DFT results

orthorhombic ordered Ta0.125Nb0.875P (#35) by r²SCAN-L -> electronic density of states near the Fermi level (within about 0.4 eV) 0.260 states/eV per atom
hexagonal SnCrO2 (#194), V(Sn)^{0}, cell size N_atoms = 32 by DFT-LDA (remark: doubtful) -> electronic density of states near the Fermi level (within about 0.4 eV) 0.347 states/eV per atom, spin polarization near the Fermi level 64.79 %
hexagonal VNbTa4N6 (#174), neutral vanadium antisite on the Ta site (site 1 of 3), cell size N_atoms = 36 by r2SCAN meta-GGA -> electronic density of states near the Fermi level (within about 0.4 eV) 0.176 states/eV per atom
La6Pd3PtGe4 (C2) by HSE06 hybrid DFT -> electronic density of states near the Fermi level (within about 0.4 eV) 0.593 states/eV per atom, enthalpy of mixing ΔH_mix from the Immm end members La3Pd2Ge2 and La3Pt2Ge2 3.381 meV per atom
hexagonal AlAuSc (#190), Ag(Au) (next to 6 Al and 3 Sc), 1-in-12 replacement by HSEsol (remark: doubtful: the cells may differ in a second way, such as a distortion that only some of them made, so their differences needn't come from the stated change) -> electronic density of states near the Fermi level (within about 0.4 eV) 0.205 states/eV per atom
LaGe (P21/m) by DFT (PBEsol) -> electronic density of states near the Fermi level (within about 0.4 eV) 0.802 states/eV per atom
trigonal Pd2Ge (#157), Ni(Ge) (site 1 of 2), 1-in-9 replacement by DFT-LDA -> electronic density of states near the Fermi level (within about 0.4 eV) 0.524 states/eV per atom, spin polarization near the Fermi level -13.34 %, total spin magnetic moment of the cell 0.936 μ_B, maximum spin magnetic moment on a single atom 0.537 μ_B
cubic ordered Zr3In0.5Al0.5 (#200), Ga(Al), 1-in-4 replacement by r²SCAN+D3(BJ)-ATM+SOC -> electronic density of states near the Fermi level (within about 0.4 eV) 1.046 states/eV per atom
orthorhombic ordered MgPd5Al0.5Ga1.5 (#38) by DFT (PBEsol) -> electronic density of states near the Fermi level (within about 0.4 eV) 0.353 states/eV per atom, enthalpy of mixing ΔH_mix from the I4/mmm end members MgPd5Al2 and MgPd5Ga2 -0.732 meV per atom
monoclinic Ti8C3N2 (#12) by HSE06 hybrid DFT -> electronic density of states near the Fermi level (within about 0.4 eV) 0.349 states/eV per atom
cubic SnInLaCa (#216) by DFT-LDA -> electronic density of states near the Fermi level (within about 0.4 eV) 0.693 states/eV per atom
tetragonal Ni9Hf2Mg (#123) by r2SCAN meta-GGA -> electronic density of states near the Fermi level (within about 0.4 eV) 0.575 states/eV per atom, spin polarization near the Fermi level -41.67 %, maximum spin magnetic moment on a single atom 0.533 μ_B
monoclinic ordered In0.6Ga0.4Te (#12), Sb(In) (site 1 of 2), 16.7% Sb substitution by r2SCAN meta-GGA -> electronic density of states near the Fermi level (within about 0.4 eV) 0.392 states/eV per atom
monoclinic Mo3TaSe8 (#6) by HSE06 hybrid DFT -> electronic density of states near the Fermi level (within about 0.4 eV) 0.223 states/eV per atom
rhombohedral WZr3C4 (#166), V(W)^{0}, cell size N_atoms = 32 by DFT (PBEsol) -> electronic density of states near the Fermi level (within about 0.4 eV) 0.277 states/eV per atom
orthorhombic Pt5Rh6Ta (#65), Ta(Pt)^{0} (site 2 of 3), cell size N_atoms = 36 by OFR2 -> electronic density of states near the Fermi level (within about 0.4 eV) 1.052 states/eV per atom
tetragonal Pd9Ta2Te (#123) by MS-B86bl -> electronic density of states near the Fermi level (within about 0.4 eV) 0.441 states/eV per atom
cubic AlZnRhIr (#215) by DFT (PBEsol) -> electronic density of states near the Fermi level (within about 0.4 eV) 0.314 states/eV per atom, G_VRH 114.6 GPa, VRH-averaged elastic modulus E 294.0 GPa, elastic modulus C11 350.2 GPa, elastic modulus C12 163.1 GPa, elastic modulus C44 131.2 GPa
rhombohedral Ni3PtCa2 (#166), Ti(Ca), 1-in-8 replacement by HSE06 hybrid DFT -> electronic density of states near the Fermi level (within about 0.4 eV) 0.562 states/eV per atom
Ti6AlAs2 (P-62m), Cd substituting for Al, 16.7% Cd by HSE06 hybrid DFT -> electronic density of states near the Fermi level (within about 0.4 eV) 0.385 states/eV per atom
SrSc2In3 (P4/mmm) by DFT (PBEsol) -> electronic density of states near the Fermi level (within about 0.4 eV) 0.718 states/eV per atom
TiAu8 (I4/mmm) by TM -> electronic density of states near the Fermi level (within about 0.4 eV) 0.687 states/eV per atom
MoTaS2Te2, ultrathin sheet by r2SCAN meta-GGA -> electronic density of states near the Fermi level (within about 0.4 eV) 0.581 states/eV per atom
orthorhombic MoVC (#29), S(C), 1-in-8 replacement by v2-sregTM -> electronic density of states near the Fermi level (within about 0.4 eV) 0.619 states/eV per atom
orthorhombic Sn2CuAg5 (#42), Au(Ag) (site 2 of 5), 1-in-20 replacement by SG4 -> electronic density of states near the Fermi level (within about 0.4 eV) 0.277 states/eV per atom
tetragonal SnGa4Pt3Sr2 (#115), V(Pt)^{0} (5-fold site), cell size N_atoms = 30 by r2SCAN meta-GGA -> electronic density of states near the Fermi level (within about 0.4 eV) 0.433 states/eV per atom
Y2Pd6Si (R-3m) by AM05 -> electronic density of states near the Fermi level (within about 0.4 eV) 0.378 states/eV per atom
GeSbTe3, As substituting for Ge in a sheet, 14.3% As by r2SCAN meta-GGA -> electronic density of states near the Fermi level (within about 0.4 eV) 0.492 states/eV per atom
tetragonal PdFe3Ti4 (#123) by DFT (PBEsol) -> electronic density of states near the Fermi level (within about 0.4 eV) 0.900 states/eV per atom, spin polarization near the Fermi level 14.27 %, maximum spin magnetic moment on a single atom 0.460 μ_B
hexagonal PdCrAs (#189), P(As) (next to 6 Cr and 3 Pd), 16.7% P substitution by DFT-LDA -> electronic density of states near the Fermi level (within about 0.4 eV) 0.655 states/eV per atom, spin polarization near the Fermi level 24.53 %, total spin magnetic moment of the cell 17.09 μ_B, maximum spin magnetic moment on a single atom 2.512 μ_B
triclinic Ca8Sr3Ba3 (#2) by r²SCAN+SOC -> electronic density of states near the Fermi level (within about 0.4 eV) 1.261 states/eV per atom
monoclinic Pd7SnTe8 (#8), far configuration by r²SCAN+SOC -> electronic density of states near the Fermi level (within about 0.4 eV) 0.538 states/eV per atom